First-principles data

NaUF6 (space group Fm-3m) was studied in HSE06, where its sizes of the largest moments within atomic spheres (U) equals 0.86 μB.